Calculated properties

When a Si dopant on an O site (Si_O) (site 1 of 4) in Ba2ZnO3 [No. 15] (1 in every 12 substituted) is calculated with DFT-HSE06, the mean distance between the dopant and its 2 nearest neighbours is 2.057 Å and the volume change per atom is 10.39 %. When the (110) surface of SrRhAuGa2 [P4/nmm] (8.7 Å film) is calculated with r²SCAN+D3(BJ)-ATM, the calculated VBM–CBM gap is 0.0 eV.